wurtzite AlN with In on 8.33% of the cation sites and Lu on 8.33% of the cation sites, stress-free, one quasi-random Al40In4Lu4N48 cell, lowest unconstrained path found for polarization reversal in 48 formula units by r2SCAN+rVV10 => transition-state cell volume normalised by the number of cation sites 22.72 Å³, c/a (TS) 1.596, theoretical electronic band gap (at the transition state) 3.32 eV
ferroelectric Pca2_1 Hf0.5Zr0.5O2(001) film sandwiched between W(110) electrodes under short-circuit conditions, 8 cation planes thick, ordered alloy, bcc W strained to fit the film, abrupt single-domain model, polarization counted from cubic fluorite, with Mo in place of all the outermost cations and 1 O added for each outermost cation at its top interface, polarized away from the top interface by r2SCAN+rVV10 (remark: not checked against measurements; sensitive to spin) => electric displacement field at the center of the film 52.7 μC/cm²
dissociation SiH4* → SiH3* + H* on the mixed Ni/Si-terminated NiSi(111) surface precovered with 1.9 dmap per nm², 1.54 nm² cell, dmap: 1-dimethylamino-2-propoxide by rev-vdW-DF2 (remark: not checked against measurements; an adsorbed state may be short-lived; the layer rearranges into a lower form than its reference; the layer has a lower arrangement that the search missed) => surface reaction energy ΔE, each adsorbate in its own cell -1.07 eV
GaS multilayer (N = 4) with stacking sequence (AbbA)(BaaB)(AbbA)(BaaB), stacking written from the bottom layer up, anion sites capitalized by optB86b-vdW (remark: not checked against measurements; this method probably binds layers somewhat too strongly) => interlayer binding energy per interface 19.16 meV/Å^2
F on O's site in amorphous In-Ga oxide (In:Ga = 1:5), at an O site originally bonded to Ga at 1.84 Å, Ga at 1.87 Å, In at 2.09 Å by DD-PBE0 (remark: a learned potential made the glass; not checked against measurements; one site in one model; includes a lasting rearrangement of the glass) => ΔE_rxn of O vacancy filling (½F2 reference, charge 0 → +1, EF = EC, negative when favored) -4.23 eV
hexagonal lanthana in P-3m1, #164, point defect Si_La, charge 0, spin 1/2, about Cs symmetry, nucleus: Si with 4 O at 1.65 to 1.68 Å, part of the defect, 3.95 Å from the atom with the most spin by r2SCAN on HSE06 geometries (remark: this charge is never the stable one; probably depends on the cell's size) => net spin within the atom's Voronoi cell 0.004 electrons
Σ7 (111) twist GB in fcc Cu containing H, 0.86 solutes per nm² of boundary by r2SCAN meta-GGA (remark: this method missed its lab check) => ΔE_seg of the lowest-energy segregation site vs. the most stable bulk Cu site (negative = favourable) -0.16 eV
180° ferroelectric domain wall parallel to (010) in the polar orthorhombic (Pca2_1) phase of Hf0.125Zr0.875O2, inverted tetragonal order, polar layers lined up across the wall, wall region of Pbca type, single disorder realization, 168 sites by PBEsol on r2SCAN+rVV10 geometries (remark: not checked against measurements) => domain wall formation energy (DWE) -17 mJ/m²
hydroxylated α-Al2O3(0001) slab carrying 15.3 bridging OH groups per square nanometer of surface, In atom (bonded to 3 N, and to O of the surface) of intact adsorbed In(NMe2)3, surface concentration Γ = 0.73 nm⁻² by r2SCAN ΔSCF on r2SCAN+rVV10 geometries (remark: not checked against measurements) => core-level In 3d5/2 binding-energy shift (relative to In bonded to 3 N in gaseous In(NMe2)3) -1.00 eV, initial-state part of the In 3d5/2 shift (relative to In bonded to 3 N in gaseous In(NMe2)3) -0.28 eV, final-state (screening) part of the In 3d5/2 shift (relative to In bonded to 3 N in gaseous In(NMe2)3) -0.72 eV
reaction Ni(CH2CHCH2)Cp(g) + 8 HCOOH(g) → Ni(s) + 16 CO(g) + 13 H2(g) by RPBE//rev-vdW-DF2 (remark: this method missed its lab check, putting depositions too far uphill) => reaction energy (electronic) 15.78 eV, reaction free energy at 200 °C with each gas at 1 bar -0.69 eV, reaction free energy at 300 °C with each gas at 1 bar -3.43 eV, reaction free energy at 400 °C with each gas at 1 bar -6.19 eV
beta-Si3N4 in P63/m, Hf on Si's site next to a vacancy of N, charge -2, spin 1/2, on the N site with 3 Si at a mean 1.74 Å, about Cs symmetry, nucleus: N with 3 Si at 1.71 to 1.82 Å, 3.84 Å from the atom with the most spin, mean of 2 alike by r2SCAN on HSE06 geometries => ¹⁴N nuclear quadrupole coupling constant -2.27 MHz, net spin within the atom's Voronoi cell 0.025 electrons
polar orthorhombic (Pca21) ZrO2 with Si on 3.12% of the cation sites and Sn on 3.12% of the cation sites, stress-free, one quasi-random Zr30SiSnO64 cell, uniform polarization reversal with the polar and spacer layers swapping roles by DFT (PBEsol) (remark: not checked against measurements) => ferroelectric switching barrier 17.2 meV per formula unit, energy difference between the reversed and initial states at fixed dopant positions 1.8 meV per formula unit, ½ΔP on switching, c-axis component 42.3 μC/cm²
CH3CH2I(a) → CH2CH2I(a) + H(a) on the Mo(110) surface with a preadsorbed fluorine density of 10.7 atoms/nm², in-plane cell area 1.12 nm² by harmonic transition-state theory on rev-vdW-DF2 (remark: this method missed its lab check on clean surfaces' barriers; the layer has a lower arrangement that the search missed; the barrier may be too high, as the path starts above the reactants' lowest state; the layer rearranges into a higher form than its reference, and a lower one may exist; any barrier to entering the layer is left out) => log10 of the unblocked reaction probability per gas-surface encounter at 300 °C (no blocking by the layer) -3.3
V_O near the interface of amorphous Al2O3 deposited on monolayer MoS2, at a depth of 2.8 Å in amorphous Al2O3 from interface 2, 3-fold coordinated by Al by HSE06+D3(BJ) (remark: one site in one model; one charge is only metastable; a nearby site is lower; a lower state of another sort isn't counted; includes a wider rearrangement of the stack; a lower structure may be missing; this method missed its lab check; includes rebonding) => vertical +1 → +2 transition level above the valence band maximum of monolayer MoS2 0.59 eV, Franck-Condon relaxation energy in charge state +2 after the vertical transition from +1 1.84 eV, configuration-coordinate difference ΔQ between the +2 and +1 charge states 17.0 amu^½ Å
(CH3)3CNH2 adsorbed on Rh(111) with a precoverage of 3.0 CH2CHCH2 nm⁻², in-plane cell area 1.01 nm² by rev-vdW-DF2 (remark: this method missed its lab check on clean surfaces; the layer rearranges into a higher form than its reference, and a lower one may exist) => surface binding energy of the adsorbate, Eb (negative if bound) -0.70 eV, change in adsorption energy relative to the clean surface (positive = weaker binding) 0.74 eV
zirconium dioxide (ZrO2) in P42/nmc, #137, point defect Fe_Zr by r2SCAN with HSE06 band edges (remark: a further charge may be stable; this method missed its lab check) => maximum stable charge state, q_max 1 e